Calculated properties

Within MACE-MPA-0 (machine-learned potential), Fe2PtAu3Ir2 (Pmmm) (-0.8% biaxial strain in the (010) plane) is found to have a volume of 15 Å³/atom.
Within DFT (PBEsol), Mn2Fe3Al4 (P-3m1, trigonal) (pressurized to 8 GPa) is found to have a volume of 11 Å³/atom.